Calculated properties

Crystal & Functional & Remark & Reaction energy with each species adsorbed separately [eV] \\
\hline
CHCHO* → C₂H₂* + O* on Ru(0001) & r²SCAN+rVV10//rev-vdW-DF2 & not checked against measurements & -1.27 \\
the reaction Al(CH3)F* → Al(CH3)* + F* on Mo(110) & RPBE//rev-vdW-DF2 & this method puts whole depositions too far uphill & 0.21 \\